Computed values

bare W(110) surface, reaction MoCl5 → MoCl4* + Cl* at a full inhibitor layer of isopropanol (bound by iPrOH → C3H7O* + ½ H2; 4.0 per nm²), less one molecule per cell,, 1.48 nm² cell, gas at 10 Pa / transition-state theory on rev-vdW-DF2//r2SCAN+rVV10 (remark: not checked against measurements; from a constrained structure, not a true saddle; its electronic state is in doubt; other bonds change too; the inhibitors move aside, over an unknown barrier; with estimated vibrations) / common logarithm of the net per-site reaction rate in s⁻¹ at 250 °C, competition from other reactions ignored 4.1 / common logarithm of the net per-site reaction rate in s⁻¹ at 400 °C, competition from other reactions ignored 4.1 / common logarithm of the net per-site reaction rate in s⁻¹ at 550 °C, competition from other reactions ignored 4.0
amorphous SiO$_{2}$ surface with an OH density of 4.1 nm⁻², reaction [C2H2O2]H* + RuO4 → [C2H2O2]ORuO2(OH)* at a full inhibitor layer of acetic acid (bound by AcOH + OH* → C2H3O2* + H2O; 3.4 per nm²), 1.45 nm² cell, gas at 10 Pa / transition-state theory on HSE06-D3(BJ)//r2SCAN+rVV10 (remark: not checked against measurements; one patch of a glass that a learned potential made; the slab has a lower form; with estimated vibrations) / common logarithm of the net per-site reaction rate in s⁻¹ at 150 °C, competition from other reactions ignored -10.6 / common logarithm of the net per-site reaction rate in s⁻¹ at 250 °C, competition from other reactions ignored -8.6 / common logarithm of the net per-site reaction rate in s⁻¹ at 350 °C, competition from other reactions ignored -7.2
amorphous Al$_{2}$O$_{3}$ surface with an OH density of 7.2 nm⁻², reaction [C6H6N]* + Mo(C6H6)2 → [C6H6N]Mo(C6H6)* + C6H6 at a full inhibitor layer of aniline (bound by aniline + OH* → C6H6N* + H2O; 4.5 per nm²), less one molecule per cell,, 1.11 nm² cell, gas at 10 Pa / transition-state theory on r2SCAN+rVV10 (remark: not checked against measurements; a structure isn't fully relaxed; from a constrained structure, not a true saddle; one patch of a glass that a learned potential made; the slab has a lower form; the true top may be higher; with estimated vibrations) / common logarithm of the net per-site reaction rate in s⁻¹ at 150 °C, competition from other reactions ignored -22.4 / common logarithm of the net per-site reaction rate in s⁻¹ at 250 °C, competition from other reactions ignored -17.9 / common logarithm of the net per-site reaction rate in s⁻¹ at 350 °C, competition from other reactions ignored -14.9
bare Ru(0001) surface, reaction Ru(dmpd)2 → C14H21Ru* + H* (by C-H scission; Ru(dmpd)2 = bis(2,4-dimethylpentadienyl)ruthenium) at a full inhibitor layer of acetic acid (bound by AcOH → C2H3O2* + ½ H2; 7.6 per nm²), less one molecule per cell,, 1.57 nm² cell, gas at 10 Pa / transition-state theory on rev-vdW-DF2//r2SCAN+rVV10 (remark: not checked against measurements; a product has no bond to the surface, and might desorb; assumes that the H is carried off; with estimated vibrations) / common logarithm of the net per-site reaction rate in s⁻¹ at 150 °C, competition from other reactions ignored -20.0 / common logarithm of the net per-site reaction rate in s⁻¹ at 250 °C, competition from other reactions ignored -16.7 / common logarithm of the net per-site reaction rate in s⁻¹ at 350 °C, competition from other reactions ignored -14.5
amorphous Si3N4 with 4.3 NH2 and 4.3 NH per nm², reaction N-H* + HfCl4 → N-HfCl3* + HCl at a full inhibitor layer of acetic acid (bound by AcOH + NH2* → C2H3O2* + NH3; 4.3 per nm²), 1.16 nm² cell, gas at 10 Pa / transition-state theory on ωB97M-V//r2SCAN+rVV10 (remark: not checked against measurements; its edge-sharing tetrahedra may be unusually reactive; one patch of a glass that a learned potential made; the slab has a lower form; with estimated vibrations) / common logarithm of the net per-site reaction rate in s⁻¹ at 150 °C, competition from other reactions ignored -13.6 / common logarithm of the net per-site reaction rate in s⁻¹ at 250 °C, competition from other reactions ignored -8.5 / common logarithm of the net per-site reaction rate in s⁻¹ at 350 °C, competition from other reactions ignored -5.1
amorphous HfO2 with 6.7 OH per nm², reaction [C6H6N]* + Ru(EtCp)2 → EtCp* + [C6H6N]Ru(EtCp) (Ru(EtCp)2 = bis(ethylcyclopentadienyl)ruthenium) at a full inhibitor layer of aniline (bound by aniline + OH* → C6H6N* + H2O; 4.2 per nm²), 1.19 nm² cell, gas at 10 Pa / transition-state theory on optB88-vdW//r2SCAN+rVV10 (remark: not checked against measurements; from a constrained structure, not a true saddle; one patch of a glass that a learned potential made; the final products' energy is unknown; with estimated vibrations) / common logarithm of the net per-site reaction rate in s⁻¹ at 150 °C, competition from other reactions ignored -58.2 / common logarithm of the net per-site reaction rate in s⁻¹ at 250 °C, competition from other reactions ignored -47.5 / common logarithm of the net per-site reaction rate in s⁻¹ at 350 °C, competition from other reactions ignored -40.1